Computed values

Compound, Symmetry, Method, Net magnetic moment [μB/atom]
NpScYO6, P-31c, DFT (r2SCAN), 0.11